Computed values

a-InGaZnO (In:Ga:Zn = 1:2:1), O atom (neighbours Ga at 1.83 Å (which has 4 O), Ga at 1.85 Å (5 O), Zn at 1.97 Å (4 O), Ga at 2.31 Å (4 O); 3.03 Å from the defect) at an O vacancy (charge 0; the missing O was bonded to 1 In and 2 Ga; nearest metals Ga at 1.5 Å, Ga at 1.6 Å, In at 2.3 Å, Zn at 2.9 Å and Zn at 2.9 Å), broadening = 1 eV, energy calibrated to expt. ZnO peak | LAK with a full core hole on r2SCAN geometries (remark: not checked against measurements; a learned potential made the glass) | peak cross-section of the O K-edge absorption (the only peak): 1.04 Mb
gaseous Ru(CO)3(py), name: tricarbonyl(pyridine)ruthenium | binary-encounter-Bethe (BEB) theory on G0W0 levels//ωB97X-D3(BJ) (remark: not checked against measurements) | total electron-impact ionization cross section at 8 eV: 0.281 Å² | total electron-impact ionization cross section at 10 eV: 1.47 Å² | total electron-impact ionization cross section at 12 eV: 2.87 Å² | total electron-impact ionization cross section at 15 eV: 5.34 Å² | total electron-impact ionization cross section at 20 eV: 11.1 Å² | total electron-impact ionization cross section at 30 eV: 19.9 Å²
amorphous indium zinc oxide with an atomic In:Zn ratio of 5:1, In atom (neighbours O at 2.10, 2.16, 2.17, 2.19 and 2.63 Å; H at 1.77 Å; nearest metal Zn at 3.24 Å; 1.77 Å from the defect) at interstitial H (charge -1; as H on metal; nearest metals In at 1.8 Å, Zn at 1.9 Å, In at 2.8 Å, Zn at 2.9 Å and In at 2.9 Å) | LAK on r2SCAN geometries (remark: such values missed their lab check, which had only other elements; a learned potential made the glass; usually not the lowest form at this charge) | quadrupole coupling C_Q of ¹¹⁵In: -271 MHz | field-gradient asymmetry η: 0.67
a-InGaZnO (In:Ga:Zn = 3:1:1), In atom (bonded to 6 O; to 5 O without the defect; 3.62 Å from the defect) at interstitial H (charge -1; as a hydroxyl; nearest metals Zn at 2.5 Å, In at 2.6 Å, In at 2.6 Å, Ga at 2.6 Å and In at 2.9 Å) | LAK on r2SCAN geometries (remark: such values missed their lab check, which had only other elements; a learned potential made the glass; metals trap two of the electrons, and in HSE06 such forms are almost never as stable as charge +1; includes a lasting rearrangement of the glass) | quadrupole coupling C_Q of ¹¹⁵In: 254 MHz